Calculated properties

compound  symmetry  system  method  remark  result
InNZr2  R-3m  -  DFT (r2SCAN)  -  volume 17.5 Å³ per atom
SeSn3Te2  P-3m1  -  r2SCAN+rVV10  -  density 6.34 g/cm³; energy above competing phases 18 meV/atom; cohesive energy 3.32 eV/atom; states at Fermi level 0.01 per eV per atom
Fe7Ga (100) surface  I4/mmm  -  DFT (r2SCAN)  on (100), next to Fe  energy of H2's fragments side by side in r2SCAN -1.60 eV
AsKSn  P6_3mc  -  r2SCAN+rVV10  -  shear modulus 20 GPa; Young's modulus 49 GPa
Bi3AlS6  Cmc21  -  r2SCAN+rVV10  -  volume 24.3 Å³ per atom
Al2Hf (110) surface  Fd-3m  -  DFT (r2SCAN)  -  work function 4.35 eV
ordered CuIn0.0625Ga0.9375TeS  P1  -  r2SCANh  -  energy of formation -0.54 eV per atom
LaPO  Cmcm  (130) surface  DFT (r2SCAN)  -  work function 3.63 eV
Ga2LaNiRh  P4/nmm  -  DFT (r2SCAN)  -  density 8.14 g/cm³; energy above competing phases -8 meV/atom; cohesive energy 4.68 eV/atom; states at Fermi level 0.47 per eV per atom
weberite-type CrF7Na2Ni (011) surface  -  -  DFT (r2SCAN)  may be polar  surface energy 0.97 J/m²
CdSb2  I4_122  -  HSE06 with spin-orbit coupling  -  calculated band gap 0.32 eV
Al24Ga7N32W  P1  -  DFT (r2SCAN)  -  calculated band gap 0.96 eV
Ir2MgP2  P3_221  -  DFT (r2SCAN)  -  density 9.23 g/cm³; energy above competing phases 147 meV/atom; cohesive energy 5.12 eV/atom
KGe3P3  Pmc21  -  DFT (r2SCAN)  -  net moment 0.00 μB per atom
CGaW2 (20-21) surface  P6_3/mmc  -  DFT (r2SCAN)  -  surface energy 1.78 J/m²
CrMg15S16  I4/mmm  -  r2SCANh  -  calculated band gap 1.77 eV